Computed values

Q: What does MS1 give for a neutral Ti vacancy defect (next to 2 Ga, 8 Ti and 2 Zn) in Ti₆ZnGa (P4/mmm) (32-atom supercell, referenced to the pure elements) (remark: doubtful: it includes the strain energy of another functional's geometry)?
A: The formation energy E_f is 2.14 eV.

Q: What does DFT-LDA give for a neutral Rh-on-Zr antisite defect in Zr₃IrRhAuZn₃ (P3) (27-atom supercell, referenced to the pure elements) (remark: doubtful: it includes the strain energy of another functional's geometry)?
A: The formation energy E_f is 2.02 eV.

Task: estimate the DFT (r2SCAN) result for a neutral Au vacancy in CaAuAs (P63mc) (24-atom cell, from the pure elements) (remark: doubtful: it includes the strain energy of another functional's geometry).
Answer: formation energy E_f 0.35 eV

Task: estimate the DFT (r2SCAN) result for neutral interstitial In in Ag₁₅InSn₄ (P4/mmm) (40-atom supercell, referenced to the pure elements) (remark: doubtful: the cell, or its vacuum, may be too small for this result).
Answer: formation energy E_f 2.15 eV

Q: What does optPBE-vdW give for a neutral Ga-on-Zr antisite defect in Zr₃RhGa₅ (P31m) (27-atom supercell, referenced to the pure elements) (remark: doubtful: it includes the strain energy of another functional's geometry)?
A: The formation energy E_f is 1.87 eV.

Task: estimate the PET-OMAD-S (machine-learned potential) result for a neutral Ge-on-Ir antisite defect (site 2 of 3) in Ca₂Ir₄ZnGe₃ (P4̄m2) (30-atom supercell, referenced to the pure elements).
Answer: formation energy E_f 1.56 eV

Task: estimate the DFT (PBEsol) result for a neutral Sb interstitial in In4Al2P5Sb (P1) (48-atom cell, from the pure elements) (remark: doubtful).
Answer: formation energy E_f 3.56 eV

Q: What does DFT (PBEsol) give for a neutral Rh vacancy defect in RhPt₂B (Pmmn) (32-atom supercell, referenced to the pure elements)?
A: The formation energy E_f is 1.23 eV.

Q: What does r²SCAN+rVV10 give for neutral interstitial O in Y₂VAsO₈ (I4̄m2) (36-atom supercell, referenced to the pure elements) (remark: doubtful: it includes the strain energy of another functional's geometry)?
A: The formation energy E_f is 1.20 eV.

Q: What does hybrid DFT (HSE06) give for a neutral La vacancy defect in LaTiSb₂ (P4/nmm) (32-atom supercell, referenced to the pure elements) (remark: doubtful: it includes the strain energy of another functional's geometry)?
A: The formation energy E_f is 4.09 eV.

Q: What does hybrid DFT (HSE06) give for a neutral N vacancy defect (site 3 of 8) in Ti₃Mo₄RuN₈ (Cm) (32-atom supercell, referenced to the pure elements) (remark: doubtful: it includes the strain energy of another functional's geometry)?
A: The formation energy E_f is 2.09 eV.

Q: What does r²SCAN+SOC give for neutral interstitial Ag in Au₃Ag₂In₃ (C2/m) (24-atom supercell, referenced to the pure elements) (remark: doubtful: it includes the strain energy of another functional's geometry)?
A: The formation energy E_f is 0.73 eV.

Q: What does hybrid DFT (HSE06) give for a neutral Mg-on-As antisite defect in MgRh₆SiAs₃ (P6̄m2) (33-atom supercell, referenced to the pure elements) (remark: doubtful: it includes the strain energy of another functional's geometry)?
A: The formation energy E_f is 1.01 eV.

Task: estimate the SCAN result for a neutral Mo vacancy (site 2 of 3) in WMo3Se5Te3 (Pm) (24-atom cell, from the pure elements) (remark: doubtful: it includes the strain energy of another functional's geometry).
Answer: formation energy E_f 3.85 eV

Task: estimate the SevenNet-l3i5+D3(BJ) (machine-learned potential) result for a neutral Ti vacancy defect in YTiNO₂ (I2₁2₁2₁) (40-atom supercell, referenced to the pure elements).
Answer: formation energy E_f 7.24 eV

Task: estimate the DFT (PBEsol) result for a neutral La interstitial in LaRh2P2 (P3221) (30-atom cell, from the pure elements).
Answer: formation energy E_f 3.03 eV